Computed values

a bilayer with Cu2WS4 on top of MoS2 was studied in r2SCAN+rVV10 with HSE06 band edges (remark: this method failed a lab check: barrier for holes), where its hole barrier from the lower sheet into the upper equals 0.118 eV.

Within r2SCAN+rVV10 with HSE06 band edges, a bilayer with MoS2 on top of HfNBr (remark: this method failed a lab check: barrier for holes) is found to have a hole barrier from the lower sheet into the upper of -0.754 eV.

Within r2SCAN+rVV10 with HSE06 band edges, a bilayer with Mo0.5W0.5Se2 on top of SnS (remark: this method failed a lab check: barrier for holes) is found to have a hole barrier from the lower sheet into the upper of 0.323 eV.

a bilayer with MoSeTe on top of MoS2 was studied in r2SCAN+rVV10 with HSE06 band edges (remark: this method failed a lab check: barrier for holes), where its hole barrier from the lower sheet into the upper equals -1.16 eV.

Within r2SCAN+rVV10 with HSE06 band edges, CaI2 on WSi2N4 (remark: this method failed a lab check: barrier for holes) is found to have a hole barrier from the lower sheet into the upper of 1.41 eV.

a bilayer with PtS2 on top of HfSe2 was studied in r2SCAN+rVV10 with HSE06 band edges (remark: this method failed a lab check: barrier for holes), where its hole barrier from the lower sheet into the upper equals 1.00 eV.

Within r2SCAN+rVV10 with HSE06 band edges, a bilayer with PtSTe on top of WSeTe (remark: this method failed a lab check: barrier for holes) is found to have a hole barrier from the lower sheet into the upper of 0.233 eV.

Within r2SCAN+rVV10 with HSE06 band edges, a bilayer with PtS2 on top of WTeSe (remark: this method failed a lab check: barrier for holes) is found to have a hole barrier from the lower sheet into the upper of 1.46 eV.

Within r2SCAN+rVV10 with HSE06 band edges, a bilayer with Mo0.5W0.5Se2 on top of WSeS (remark: this method failed a lab check: barrier for holes) is found to have a hole barrier from the lower sheet into the upper of -0.451 eV.

ZrNCl on SnSe was studied in r2SCAN+rVV10 with HSE06 band edges (remark: unreliable, as it has next to no gap; this method failed a lab check: barrier for holes), where its hole barrier from the lower sheet into the upper equals 2.38 eV.

Within r2SCAN+rVV10 with HSE06 band edges, a bilayer with BiBrTe on top of ZrS3 (remark: this method failed a lab check: barrier for holes) is found to have a hole barrier from the lower sheet into the upper of -0.695 eV.

Within r2SCAN+rVV10 with HSE06 band edges, CF on WSeTe (remark: this method failed a lab check: barrier for holes) is found to have a hole barrier from the lower sheet into the upper of 4.23 eV.

Within r2SCAN+rVV10 with HSE06 band edges, Sb2Te2Se on SnS (remark: this method failed a lab check: barrier for holes) is found to have a hole barrier from the lower sheet into the upper of 0.0201 eV.

a bilayer with ScOBr on top of GaS was studied in r2SCAN+rVV10 with HSE06 band edges (remark: this method failed a lab check: barrier for holes), where its hole barrier from the lower sheet into the upper equals 1.30 eV.

a bilayer with LaOCl on top of MoTeSe was studied in r2SCAN+rVV10 with HSE06 band edges (remark: this method failed a lab check: barrier for holes), where its hole barrier from the lower sheet into the upper equals 2.30 eV.

Within r2SCAN+rVV10 with HSE06 band edges, a bilayer with YOI on top of PbI2 (remark: this method failed a lab check: barrier for holes) is found to have a hole barrier from the lower sheet into the upper of 0.0574 eV.

Within r2SCAN+rVV10 with HSE06 band edges, a bilayer with LaOCl on top of WSi2N4 (remark: this method failed a lab check: barrier for holes) is found to have a hole barrier from the lower sheet into the upper of 2.40 eV.

Within r2SCAN+rVV10 with HSE06 band edges, a bilayer with SnSe2 on top of MoSe2 (remark: this method failed a lab check: barrier for holes) is found to have a hole barrier from the lower sheet into the upper of 0.866 eV.

a bilayer with LaOI on top of InSe was studied in r2SCAN+rVV10 with HSE06 band edges (remark: this method failed a lab check: barrier for holes), where its hole barrier from the lower sheet into the upper equals 0.530 eV.

a bilayer with GeSe on top of WSe2 was studied in r2SCAN+rVV10 with HSE06 band edges (remark: this method failed a lab check: barrier for holes), where its hole barrier from the lower sheet into the upper equals -0.281 eV.

Mg(OH)2 on MoSe2 was studied in r2SCAN+rVV10 with HSE06 band edges (remark: this method failed a lab check: barrier for holes), where its hole barrier from the lower sheet into the upper equals 0.109 eV.

a bilayer with MgI2 on top of ZrSeS was studied in r2SCAN+rVV10 with HSE06 band edges (remark: this method failed a lab check: barrier for holes), where its hole barrier from the lower sheet into the upper equals 0.507 eV.

Within r2SCAN+rVV10 with HSE06 band edges, a bilayer with GeS on top of GaSe (remark: this method failed a lab check: barrier for holes) is found to have a hole barrier from the lower sheet into the upper of -0.881 eV.

a bilayer with ZrSeS on top of PtS2 was studied in r2SCAN+rVV10 with HSE06 band edges (remark: this method failed a lab check: barrier for holes), where its hole barrier from the lower sheet into the upper equals -0.652 eV.